Simulation summary

crystal  theory  remark  result
amorphous Bi0.63Pb0.37O1.32  r2SCAN+rVV10  a learned potential made the glass  gravimetric density 8.381 g/cm³; Young's modulus 32.8 GPa; cation coordination number (mean) 4.45; average bond length 2.273 angstrom; ΔE_form -1.23 eV/atom
amorphous Si52Al35Ca13 oxynitride with 50% N  r2SCAN  a learned potential made the glass  static dielectric constant 8.74
amorphous germanium-sulfur (20 at.% Ge and 80 at.% S)  HSE06  a learned potential made the glass  theoretical bandgap without tail states 3.22 eV
amorphous Te0.81Ga0.12Sb0.07  r2SCAN with HSE06's shift  a learned potential made the glass  index of refraction (n) for 1550 nm light 4.639